r²SCAN+D3(BJ)+SOC predicts that phosphorus-site antimony (Sb_P) (site 1 of 2) in Al3As2P in No. 6 (on 1 of 8 sublattice sites) has a ΔE_sub of 1.27 eV.
revTPSS predicts that the (010) facet of Pb4SSe4Sn in No. 12 (8.5 Å slab) has a conduction band minimum below the vacuum level of 3.41 eV.